Calculated properties

ε-iron monosilicide [P213], dilute solid solution of arsenic
functional: r2SCAN
heat of solution of As: 0.75 eV
heat of solution of As at saturation: 0.86 eV
change of volume by one atom of As: 2.9 Å³
excess of the heat at saturation over that from the element: 0.11 eV

NiCoSi2 [Pmn21], dilute solid solution of arsenic
functional: r2SCAN
heat of solution of As: 0.26 eV
heat of solution of As at saturation: 0.43 eV
change of volume by one atom of As: 3.1 Å³
excess of the heat at saturation over that from the element: 0.17 eV

TcSi [Pm-3m], dilute solid solution of arsenic
functional: r2SCAN
heat of solution of As: 0.15 eV
heat of solution of As at saturation: 0.52 eV
change of volume by one atom of As: 2.8 Å³
excess of the heat at saturation over that from the element: 0.37 eV